Simulation summary

At the ωB97M-V without VV10//ωB97X-D3(BJ) level, gaseous Ru(allyl)Cl(CO)2 (name: (allyl)dicarbonylchlororuthenium) (remark: not checked against measurements) shows a mean static electronic polarizability of 17.4 Å³. At the ωB97M-V without VV10//ωB97X-D3(BJ) level, gaseous SiMe(NHMe) (name: methyl(methylamido)silicon) (remark: not checked against measurements) shows a mean static electronic polarizability of 10.4 Å³. According to ωB97M-V without VV10//ωB97X-D3(BJ), gaseous V(OMe)4 (name: tetramethoxovanadium) (remark: not checked against measurements) has a mean static electronic polarizability of 16.2 Å³. According to ωB97M-V without VV10//ωB97X-D3(BJ), gaseous YCl3(CO) (name: carbonyltrichloroyttrium) (remark: not checked against measurements) has a mean static electronic polarizability of 13.7 Å³. At the ωB97M-V without VV10//ωB97X-D3(BJ) level, gaseous WOCl4(PMe3) (name: tetrachlorooxo(trimethylphosphine)tungsten) (remark: not checked against measurements) shows a mean static electronic polarizability of 25.3 Å³. At the ωB97M-V without VV10//ωB97X-D3(BJ) level, gaseous ZnMe(NC4H8) (name: methyl(pyrrolidino)zinc) (remark: not checked against measurements) shows a mean static electronic polarizability of 14.2 Å³. According to ωB97M-V without VV10//ωB97X-D3(BJ), gaseous BeBr2 (name: beryllium dibromide) (remark: not checked against measurements) has a mean static electronic polarizability of 8.49 Å³. According to ωB97M-V without VV10//ωB97X-D3(BJ), gaseous CF3I (name: trifluoroiodomethane) (remark: not checked against measurements) has a mean static electronic polarizability of 7.52 Å³. According to ωB97M-V without VV10//ωB97X-D3(BJ), gaseous ZrEtCl3 (name: trichloro(ethyl)zirconium) (remark: not checked against measurements) has a mean static electronic polarizability of 16.2 Å³. According to ωB97M-V without VV10//ωB97X-D3(BJ), gaseous SiMe(NC4H8) (name: methyl(pyrrolidino)silicon) (remark: not checked against measurements) has a mean static electronic polarizability of 15.1 Å³. At the ωB97M-V without VV10//ωB97X-D3(BJ) level, gaseous Ga(allyl) (name: (allyl)gallium) (remark: not checked against measurements) shows a mean static electronic polarizability of 11.2 Å³. At the ωB97M-V without VV10//ωB97X-D3(BJ) level, gaseous GaH3(OMe2) (name: (dimethyl ether)trihydridogallium) (remark: not checked against measurements) shows a mean static electronic polarizability of 9.85 Å³. According to ωB97M-V without VV10//ωB97X-D3(BJ), gaseous SnBrI2 (name: bromodiiodotin) (remark: not checked against measurements) has a mean static electronic polarizability of 21.1 Å³. According to ωB97M-V without VV10//ωB97X-D3(BJ), gaseous OsMe3 (name: trimethylosmium) (remark: not checked against measurements) has a mean static electronic polarizability of 12.9 Å³. According to ωB97M-V without VV10//ωB97X-D3(BJ), gaseous SnF4(PH3) (name: tetrafluoro(phosphine)tin) (remark: not checked against measurements) has a mean static electronic polarizability of 9.32 Å³. According to ωB97M-V without VV10//ωB97X-D3(BJ), gaseous BMe2(NCO) (name: (isocyanato)dimethylborane) (remark: not checked against measurements) has a mean static electronic polarizability of 9.21 Å³.